First-principles data

r2SCAN+rVV10 predicts that a free-standing (001) film of 6 cation layers cut from polar orthorhombic (Pca21) Hf0.5Zr0.5O2 (polar axis c, Hf and Zr in alternate planes, 1×2 cell, with 2 × (OH⁻ added on the positive face and H⁺ added on the negative face), doped with 2 Y for Hf and 1 O vacancy per 53 Å² cell, dopants in the outermost cation layer at the polarization's negative face) (remark: not checked against measurements) has an avg. effective CN of Y of 5.4, a mean distance from Y to its bonded neighbours of 2.246 Å, a ⟨q_Bader⟩ of Y of 2.23 e, a shortest Y–Y distance of 3.46 Å, a d_min(Y–V_O) of 2.23 Å and an average change in the vectors between bonded atoms far from any dopant of 0.01 Å.